First-principles data

formula & symmetry & system & method & average DOS within approximately ±0.2 eV of the Fermi level [states/eV per atom] & tension-positive uniaxial stress [GPa] \\
\hline
CoPtO$_2$ & R$\bar{3}$m & under uniaxial strain of -3% in the [1$\bar{1}$00] direction, other dimensions fixed & r²SCAN & 0.119 & -12.73 \\